First-principles data

Calculations on magnesium orthovanadate [Cmce] ((001) in-plane biaxial strain of -1%) with PBEsol (remark: without LO-TO splitting) yield a highest zone-center phonon of 919 cm-1.
With PBEsol, we obtain for AgCo3NbTa [R3m] a formation energy of 0.13 eV/atom.
Calculations on ZnAl2Te4 [P-42m] with PBEsol (remark: without LO-TO splitting) yield a highest zone-center phonon of 352 cm-1.
Calculations on Cu10PtRh [C2/m] with PBEsol yield a bulk modulus of 187 GPa.
With N12, we obtain for GeO8Sn3 [P-4m2] ((110) in-plane biaxial strain of +2%) a mean electronic relative permittivity of 4.099 and a long-wavelength refractive index (mean over directions) of 2.025.
Calculations on rhombohedral graphite (carbon) ((0001) in-plane biaxial strain of -2.4%) with rev-vdW-DF2 (remark: without LO-TO splitting) yield a highest zone-center phonon of 1703 cm-1. When unstrained C (diamond, Fd-3m) is measured, the highest zone-centre phonon is 1332 cm⁻¹ (single crystal, T2g, Raman).
With PET-OMAD-S (machine-learned potential), we obtain for As2CdMgRb2 [P-4m2] a bulk modulus of 25 GPa.
With HSE06, we obtain for 3R-CuO2Y a density of 4.995 g/cm³, a mean distance to the nearest neighbour of 1.935 Å and a mean distance from Y to its 6 nearest neighbours of 2.280 Å.